Computed values

PBEsol against the same structure relaxed again gives rock salt ScS (Fm-3m) (compare: structure) an energy in PBEsol above the lower structure in its try's report of 19 meV per atom.